Task: estimate the r2SCAN on HSE06 geometries result for an aluminum–yttrium defect pair (Al_Hf–Y_Hf) in HfO₂ (space group Pca2₁) (charge -1, spin 1/2, about C1 symmetry, nucleus: O with 1 Al at 1.90 Å, 1 Hf at 2.29 Å and 1 Y at 2.56 Å, with the most spin) (remark: this charge is never the stable one; the electron may be partly the host's own).
Answer: electric quadrupole interaction constant eQV_zz/h of O-17 -10.3 MHz and site spin magnetisation (Voronoi-cell integration) 0.652 electrons

Q: What does r2SCAN on HSE06 geometries give for a titanium–vacancy defect pair (Ti_Zr–V_O) in monoclinic ZrO₂ (space group P2₁/c) (charge -1, spin 1/2, on the O site with 3 Zr at a mean 2.09 Å, about C1 symmetry, nucleus: O with 2 Zr at 2.03 to 2.05 Å and 1 Ti at 2.06 Å, 2.06 Å from the atom with the most spin)?
A: The electric quadrupole interaction constant eQV_zz/h of O-17 is 0.48 MHz and the site spin magnetisation (Voronoi-cell integration) is 0.006 electrons.

Task: estimate the DD-PBE0 on HSE06 geometries result for Hf on Al's site next to Hf on Al's site in alpha-Al2O3 (space group R-3c) (charge 0, spin 1, about Ci symmetry, nucleus: O with 2 Al at 1.77 to 1.86 Å and 2 Hf at 2.07 to 2.11 Å, 2.07 Å from the atom with the most spin, mean of 2 alike) (remark: the ground state is unsure; the sign means little, as η is near 1).
Answer: electric quadrupole interaction constant eQV_zz/h of O-17 -1.85 MHz

Task: estimate the PBEsol on HSE06 geometries result for Sc on Hf's site next to Y on Zr's site in HfZrO4 (space group Pc) (polar orthorhombic phase, Hf and Zr in alternate (001) planes, charge -1, spin 1/2, about C1 symmetry, nucleus: O with 1 Hf at 2.04 Å, 1 Sc at 2.16 Å and 1 Zr at 2.16 Å, 2.73 Å from the atom with the most spin) (remark: this charge is never the stable one; the sign means little, as η is near 1).
Answer: electric quadrupole interaction constant eQV_zz/h of O-17 0.92 MHz

Q: What does r2SCAN on HSE06 geometries give for B on Si's site next to B on Si's site in HfSiO4 (space group I41/amd) (charge -1, spin 1/2, about C1 symmetry, nucleus: O with 1 B at 1.50 Å and 2 Hf at 2.08 to 2.22 Å, 2.86 Å from the atom with the most spin) (remark: this charge is never the stable one)?
A: The electric quadrupole interaction constant eQV_zz/h of O-17 is -3.30 MHz and the site spin magnetisation (Voronoi-cell integration) is 0.044 electrons.

Q: What does r2SCAN on HSE06 geometries give for a silicon–vacancy defect pair (Si_Ge–V_Ge) in rutile GeO₂ (charge -2, spin 1, about C1 symmetry, nucleus: O with 1 Si at 1.80 Å and 2 Ge at 1.90 to 1.96 Å, 6.33 Å from the atom with the most spin)?
A: The electric quadrupole interaction constant eQV_zz/h of O-17 is 5.56 MHz and the site spin magnetisation (Voronoi-cell integration) is 0.131 electrons.